Simulation summary

Q: What does DFT-LDA give for BaCa$_2$O$_3$ in #71 (with the lattice vectors of BaSr$_2$O$_3$) (remark: without LO-TO splitting)?
A: The top optical phonon is 336 cm⁻¹.

Task: estimate the HSE result for Hg$_2$SSe$_4$TeZn$_4$ in #8.
Answer: mean electron mass 0.10 electron masses